| crystal | system | functional | closest lanthanum–arsenic distance, charge state +1 [Å] | off-center displacement of La (charge state +1) [Å] | closest lanthanum–arsenic distance, charge state 0 [Å] | off-center displacement of La (charge state 0) [Å] |
|---|---|---|---|---|---|---|
| AlAs | La_Al defect | HSE06 | 2.82 | 0.87 | 2.77 | 0.93 |